HISS gives an ordinary Si-Si bond near the interface between SiO2 and Si(001) (model 3) (1.6 Å into the Si from interface 1, total charge 0, reaction: Si-Si + H2S → Si-SH + H-Si) (remark: one path at one site in one model; an end point may not be fully relaxed; more than one step, with one saddle converged; not checked against measurements) a forward barrier of 2.26 eV.